At the HSE06-D3(BJ)//r2SCAN+rVV10 level, the reaction PH* → P* + H* (decomposition of an adsorbed fragment; the group's H moves to a surface Ge atom that is two bonds from its site) bridging the two atoms of one dimer (Ge and Ge) on otherwise bare Si(001)-2×1 with a single-atomic-layer Ge termination (2.36 nm² surface cell) (remark: r2SCAN+rVV10 missed its lab check on barriers) shows a ΔE‡ of 1.59 eV and a reverse barrier of 1.12 eV.